At the r²SCAN level, TiNbN₂ in P4/mmm, #123 shows a density of states within about 0.2 eV of the Fermi level of 0.466 states/eV per atom, a mean Fermi velocity of 7.660 10⁵ m/s and an energy relative to the P2/m structure of 17.31 meV/atom.

According to WC, LiHg3 in P63/mmc (+3.6% biaxial strain in the (0001) plane, other dimensions held) has a density of states within about 0.2 eV of the Fermi level of 0.300 states/eV per atom.

At the PW91 level, a two-dimensional crystal of WSnSe₄ shows a density of states within about 0.2 eV of the Fermi level of 0.448 states/eV per atom.

At the r2SCAN+rVV10 level, Ru₂Ge in P6₃/mmc, #194 (under 4.5 GPa) shows a density of states within about 0.2 eV of the Fermi level of 0.922 states/eV per atom, a spin polarisation near the Fermi level of -50.47 % and a largest spin moment on one atom of 1.155 μB.